DFT results

[PET-OMat-S+D3(BJ) (machine-learned potential)] Hg5S2Se2Te (R3m): enthalpy of formation = -0.14 eV per atom
[r2SCAN] Fe-Ga-Pb compound Fe₃GaPb₂ (P6/mmm): magnetic moment = 0.00 μB per atom